a Co2 Hf3 Zn3(10-10) slab in No. 189 (film thickness 11.6 Å) was studied in hybrid DFT (HSE06), where its E_vac − EF equals 3.8 eV.